Calculated properties

When Se_S in InSbS in #12 (sublattice concentration 1/12) is calculated with HSE06+D3(BJ) (remark: doubtful: it includes the strain energy of another functional's geometry), the substitution energy is 0.2 eV.

When Ru_Ga in full-Heusler GaMnCo₂ (sublattice concentration 1/8) is calculated with DFT-PBEsol, the substitution energy is 2.0 eV.

We ran optB88-vdW on Cl_S (site 1 of 2) in Nb₂S in #12 (sublattice concentration 1/12) (remark: doubtful: it includes the strain energy of another functional's geometry) and found that its substitution energy is 1.6 eV.

We ran DFT-r2SCAN on Mn_Mo in Mo₂WTaN₄ in #164 (sublattice concentration 1/8) and found that its substitution energy is 0.0 eV.

We ran DFT-HSE06 on Pb_Tl in Tl₂CuAgCl₆ in #139 (sublattice concentration 1/8) (remark: doubtful: it includes the strain energy of another functional's geometry) and found that its substitution energy is -0.9 eV.

When Se_S (4-fold site) in NiScLaS₃ in #11 (sublattice concentration 1/12) is calculated with PET-OMat-S (machine-learned potential), the substitution energy is 0.4 eV.

We ran MACE-MPA-0 (machine-learned potential) on Fe substituting for Si in Co2Si in Pnma (1 in 8) and found that its substitution energy is 1.9 eV.

We ran DFT (LDA) on P_Te (site 2 of 7) in Sn₃Ge₅SeTe₇ in #1 (sublattice concentration 1/14) (remark: doubtful) and found that its substitution energy is 0.5 eV.

When Fe_Co (8-fold site) in Ga₃Co₄Ge in #123 (sublattice concentration 1/16) is calculated with SevenNet-l3i5 (machine-learned potential), the substitution energy is 0.3 eV.

When Se_S (site 2 of 2) in InSc₃S₆ in #146 (sublattice concentration 1/24) is calculated with DFT-PBEsol, the substitution energy is 0.4 eV.

We ran optB86b-vdW on Y_Nb in 1T-niobium diselenide in #164 (sublattice concentration 1/9) (remark: doubtful: it includes the strain energy of another functional's geometry) and found that its substitution energy is -1.3 eV.

We ran HSE06+D3(BJ) on Ge_Al in AlSBr in #12 (sublattice concentration 1/12) (remark: doubtful: it includes the strain energy of another functional's geometry) and found that its substitution energy is 3.2 eV.

We ran DFT-r2SCAN on Mn_Ni in Zn₃Ni₂Nb in #123 (sublattice concentration 1/8) and found that its substitution energy is 0.4 eV.

We ran WC on Ge_Ga in GaPt₂Ti in #59 (sublattice concentration 1/8) (remark: doubtful: it includes the strain energy of another functional's geometry) and found that its substitution energy is 0.5 eV.

We ran DFT-PBEsol on B_C (next to 3 V and 3 Zr) in In₂VZr₃C₂ in #156 (sublattice concentration 1/8) and found that its substitution energy is 0.7 eV.

We ran DFT-PBEsol on Te substituting for Sn in Sr3Sn2O7 in Cmcm (1 in 4) and found that its substitution energy is 2.6 eV.

We ran MACE-MPA-0 (machine-learned potential) on Al_Ga in GaAg₂BSe₄ in #82 (sublattice concentration 1/4) and found that its substitution energy is -0.6 eV.

We ran PET-OMat-S (machine-learned potential) on Rh_Ru in rutile ruthenium(IV) oxide (sublattice concentration 1/8) and found that its substitution energy is 0.5 eV.

When Sb_As in Cu₃AsSe₄ in #215 (sublattice concentration 1/8) is calculated with r2SCAN+SOC (remark: doubtful: it includes the strain energy of another functional's geometry), the substitution energy is -0.3 eV.

When Ge_Sb in Ga₂Zr₅Sb in #69 (sublattice concentration 1/4) is calculated with DFT-PBEsol, the substitution energy is 0.3 eV.

When Bi substituting for Se in Nb2Pt3S8Se2 in P-3m1 (1 in 6) is calculated with optB88-vdW (remark: doubtful: it includes the strain energy of another functional's geometry), the substitution energy is 0.8 eV.

We ran DFT-r2SCAN on Sn_In in Al₂GaInSb₄ in #111 (sublattice concentration 1/6) (remark: doubtful) and found that its substitution energy is 0.4 eV.

We ran MACE-MPA-0 (machine-learned potential) on In substituting for Pd in MoPd2 in I4/mmm (1 in 18) and found that its substitution energy is -0.2 eV.

We ran DFT-HSE06 on Pd substituting for Pt (next to 3 Ge, 5 Pt and 2 Si) in Pt6Ge3Si in C2/m (1 in 18) (remark: doubtful: it includes the strain energy of another functional's geometry) and found that its substitution energy is -0.1 eV.

When Hg substituting for In in AuAg2In in I-4m2 (1 in 8) is calculated with DFT-HSE06, the substitution energy is 0.3 eV.

We ran DFT-PBEsol on Ru_Pd in InPd in #221 (sublattice concentration 1/16) and found that its substitution energy is 1.2 eV.

We ran DFT-r2SCAN on Zr_La in La₃Se₄ in #220 (sublattice concentration 1/12) and found that its substitution energy is 2.3 eV.

When Au_Ni in Al₄NiPt₂Ru in #139 (sublattice concentration 1/4) is calculated with DFT-HSE06, the substitution energy is 1.0 eV.

When Fe substituting for Co in Zr3Co4Ge4 in C2/m (1 in 12) is calculated with DFT-PBEsol (remark: doubtful: it relaxed to a cell whose proportions differ from the given one's by over 8%), the substitution energy is 0.4 eV.

When Mo_Nb in Nb₂Cu₃O₈ in #2 (sublattice concentration 1/4) is calculated with SOGGA11 (remark: not the ground state; doubtful: it includes the strain energy of another functional's geometry), the substitution energy is 1.9 eV.

We ran vdW-DF2 on Sb substituting for Sn in Nb5Sn in C2/m (1 in 4) and found that its substitution energy is 0.0 eV.

We ran DFT-HSE06 on Co_Al in Rh2O3(II)-type aluminum oxide (sublattice concentration 1/16) and found that its substitution energy is 4.5 eV.